First-principles data

r2SCAN+rVV10 predicts that the reaction O-Sb(OEt)2* + H → O-Sb(OEt)(OCHMe)* + H2 (hydrogen abstraction by a radical; following O-H* + Sb(OEt)3 → O-Sb(OEt)2* + EtOH; the grafted Sb is bonded to one O of the surface) on α-cristobalite SiO2(101) with 4.9 Q3 silanols (single Si-OH) per nm² (1.63 nm² slab cell) has a ZPE(TS) − ZPE(adsorbed state) of -0.08 eV, a zero-point vibrational energy (ZPVE) correction to the TS energy, relative to the separated reactants of -0.07 eV, a change in zero-point energy on adsorption, before reaction of 0.01 eV and a ZPE correction to the reaction energy, separated reactants → separated products of -0.12 eV.
r2SCAN+rVV10 gives the etch step (*N)3SiF + HCl(g) → (*N)2SiClF + *NH (HCl breaking the Si-N back bond) on a-Si3N4 surface model with 4.3 NH2 sites and 4.3 NH sites per nm² (1.16 nm² slab cell, reaction at the Si with starting bonds of 1.60 Å to F and 1.73, 1.76 and 1.78 Å to N, of which the 1.73 Å one is cleaved) (remark: a proton is already shared or passed in the adsorbed state; one patch of a glass that a learned potential made; one site of one small amorphous model; the surface is metastable, as it has a lower form) a zero-point vibrational energy (ZPVE) correction to the barrier height from the adsorbed state of -0.04 eV and a change in zero-point energy upon adsorption, before reaction of 0.18 eV.